bare Si(100) in the p(2×2) buckled-dimer reconstruction, Cl atom (bonded to Al, and to Si of the surface; one of 2 alike) of intact adsorbed AlMeCl2, 0.85 nm⁻² coverage
functional: r2SCAN ΔSCF on r2SCAN+rVV10 geometries
remark: its lab check passed, but had no case like this; at best metastable, as a reacted form is lower
core-level Cl 2p3/2 binding energy (from the vacuum level of the adsorbate-free surface, calibrated to one measured line): 204.87 eV

Ru(0001) with one hcp-bound O atom per four top-layer Ru atoms (2×2 periodicity), Cl atom (bonded to 3 Ru of the surface) of the adsorbed product of the step TiCl4 → TiCl3* + Cl*, 0.99 nm⁻² coverage
functional: RPBE ΔSCF on r2SCAN+rVV10 geometries
remark: its lab check passed, but had no case like this; the product may have lower forms
core-level Cl 2p3/2 binding energy (from the Fermi level, calibrated to one measured line): 198.66 eV

α-cristobalite SiO2(101) with 4.9 single silanols per nm², Cl atom (bonded to Nb; Cl-Nb 2.26 Å) of intact adsorbed NbCl5, coverage 0.61 per nm²
functional: PBEsol ΔSCF on r2SCAN+rVV10 geometries
remark: its lab check passed, but had no case like this
core-level Cl 2p3/2 binding energy (from the vacuum level of the adsorbate-free surface, calibrated to one measured line): 205.23 eV

surface-hydroxylated m-HfO2(-111) (2.3 OH_t and 2.3 OH_br per nm²), Cl atom (bonded to Mo; one of 2 alike) of intact adsorbed MoOCl4, 0.76 nm⁻² coverage
functional: PBEsol ΔSCF on r2SCAN+rVV10 geometries
remark: its lab check passed, but had no case like this; partly dissociated, with a bond stretched by over 18%; a bond of the surface opens; less sure, as electrons probably drifted into a level that the hole pulls down
core-level Cl 2p3/2 binding energy (from the vacuum level of the adsorbate-free surface, calibrated to one measured line): 203.60 eV

pristine α-Al2O3(0001), Cl atom (bonded to Al, and to Al of the surface; one of 3 alike) of intact adsorbed AlCl3, 0.73 nm⁻² coverage
functional: HSE06 ΔSCF on r2SCAN+rVV10 geometries
remark: its lab check passed, but had no case like this
core-level Cl 2p3/2 binding energy (from the vacuum level of the adsorbate-free surface, calibrated to one measured line): 204.96 eV